MgCdGe<sub>2</sub>P<sub>4</sub> in No. 82; DFT-PBEsol; single-crystal elastic constant C13: 57.46 GPa; single-crystal elastic constant C33: 89.80 GPa; single-crystal elastic constant C44: 45.94 GPa; Poisson's ratio (Voigt–Reuss–Hill average): 0.296; isotropic aggregate V<sub>P</sub>: 5.498 km s⁻¹; shear sound speed (polycrystalline): 2.958 km s⁻¹